DFT results

| Crystal | Case | Theory | Remark | A_iso(²⁹Si) [MHz] | Anisotropic ²⁹Si hyperfine constant b (A∥ = a + 2b) [MHz] |
|---|---|---|---|---|---|
| 4H-carborundum | pair made of titanium on the silicon site and the nitrogen interstitial, 4H polytype, charge 0, spin 1/2, on the quasi-cubic site of Si, about Cs symmetry, nucleus: Si with 4 C at 1.85 to 1.90 Å, 4.14 Å from the atom with the most spin, mean of 2 alike | r²SCAN on HSE06 geometries | the isotropic part lacks core polarization | -10.7 | -1.62 |
| elemental silicon | substitutional sulfur atom, charge +1, spin 1/2, about Td symmetry, nucleus: Si with 4 Si at 2.35 to 2.36 Å, 4.5 Å from the atom with the most spin, mean of 6 alike | HSE | the isotropic part lacks core polarization | -3.19 | 0.08 |